DFT results

With r2SCAN+rVV10//rev-vdW-DF2, we obtain for the reaction Sc(MeCp)3* → Sc(MeCp)2* + (MeCp)* on Al/Sc-terminated Al3Sc(111) precovered with 6.9 H per nm² (periodic surface cell of 2.03 square nanometres) (remark: the same calculation in rev-vdW-DF2 missed its lab check on clean surfaces' barriers; the barrier may be too high, as the path starts above the reactants' lowest state; the surface itself rearranges; the search may have missed a lower arrangement of the layer; no saddle was found on the path; the clean surface's value is doubtful) a change in energy of the proposed path's highest point on going from the clean to the covered surface, both measured from the gas of 0.18 eV.
With rev-vdW-DF2, we obtain for the reaction AlH3(N(CH3)3)* → AlH2(N(CH3)3)* + H* on Al-terminated γ-TiAl(110) precovered with 6.6 I per nm² (periodic surface cell of 1.37 square nanometres) (remark: this method missed its lab check on clean surfaces' barriers; the surface itself rearranges; the layer rearranges into a higher form than its reference, and a lower one may exist; may include a further rebuilding of the surface; no saddle was found on the path; it binds differently on the clean surface) a change in energy of the proposed path's highest point on going from the clean to the covered surface, both measured from the gas of 0.72 eV.